DFT results

the reaction Al(Me-amd)(C2H5)2* → Al(C2H5)2* + Me-amd* on Al/Sc-terminated Al3Sc(111), Me-amd: N,N'-dimethylacetamidinate by optB88-vdW//rev-vdW-DF2 (remark: the same calculation in rev-vdW-DF2 missed its lab check) → activation barrier from the adsorbed reactant 0.24 eV, energy of the transition state relative to the gas-phase reactant -1.29 eV
clean In2O3(111) surface of the bixbyite phase, reaction In(acac)3* + 3 H* (on O) → In vacancy holding 3 H + In(acac)3(g) at a top In atom (originally bonded to 5 O), 1.78 nm² cell by ωB97M-V//r2SCAN+rVV10 (remark: not checked against measurements; a state may be metastable; crowded by its periodic images) → desorption energy of the etch product 3.66 eV
amorphous In-Ga-O with In:Ga = 1:2, O atom (of those within 4 Å) whose 1s level changes most at an O vacancy (charge +2) by r2SCAN ΔSCF (remark: not checked against measurements; a learned potential made the glass; without the cell's charged background, about 0.2 eV higher per unit of positive charge; some sites include a lasting rearrangement of the glass) → core-level O 1s binding-energy shift (relative to its element's mean in the defect-free film, mean over 8 sites) 0.47 eV, core-level O 1s binding-energy shift (relative to its element's mean in the defect-free film, lowest of 8 sites) -0.50 eV, core-level O 1s binding-energy shift (relative to its element's mean in the defect-free film, highest of 8 sites) 1.10 eV, core-level O 1s binding-energy shift (relative to its element's mean in the defect-free film, mean over the 3 sites where it's bonded to 2 In and 2 Ga) 0.47 eV, core-level O 1s binding-energy shift (relative to its element's mean in the defect-free film, mean over the 3 sites where it's bonded to 1 In and 2 Ga) 0.58 eV
gaseous SiH(NH2)3, name: triaminosilane by binary-encounter-Bethe (BEB) theory on Hartree-Fock orbitals with an ωB97M-V threshold (remark: not checked against measurements) → total electron-impact ionization cross section at 70 eV 10.9 Å², total electron-impact ionization cross section at 100 eV 10.7 Å², total electron-impact ionization cross section at 200 eV 8.52 Å², total electron-impact ionization cross section at 500 eV 5.02 Å², total electron-impact ionization cross section at 1000 eV 3.04 Å²